Formula & Space group & Theory & B0 [GPa] \\
\hline
RaY2O2 & I4/mmm & r2SCAN+rVV10 & 34 \\